Calculated properties

An ordered monolayer of the carboxylic acid C12H22O2 (R-COOH → RCOO* + H*, R = undec-10-enyl, H* on a surface anion) on bare AlN(10-10) (2.59 molecules per nm², 2 per cell) was studied in optB88-vdW on rev-vdW-DF2 geometries (remark: not checked against measurements), where its reaction energy per molecule (from the uncoated surface and the gas, negative if favourable) equals -5.74 eV.

Within rev-vdW-DF2, an ordered monolayer of the amine C8H19N (R-NH2 → RNH2*, R = octyl) on unfunctionalized GaN(101̄0) (3.04 molecules per square nanometre, with 1 in the computational cell) (remark: not checked against measurements; protons moved, so the layer isn't quite the equation's product) is found to have a reaction energy per molecule (from the uncoated surface and the gas, negative if favourable) of -2.68 eV and a reaction energy per area (from the uncoated surface and the gas, negative if favourable) of -8.1 eV/nm².

An ordered monolayer of the carboxylic acid C11H5F17O2 (R-COOH → RCOO* + H*, R = 1H,1H,2H,2H-perfluorodecyl, H* on a surface anion) on bare rutile TiO₂(110) (2.61 molecules per square nanometre, with 1 in the computational cell) was studied in optB88-vdW on rev-vdW-DF2 geometries (remark: not checked against measurements; sensitive to the slab's thickness), where its reaction energy per molecule (from the uncoated surface and the gas, negative if favourable) equals -3.01 eV.